CoPtNi$_{2}$Si$_{4}$ in Pm, no. 6 by SevenNet-0 (machine-learned potential) -> mean atomic volume 13 A^3/atom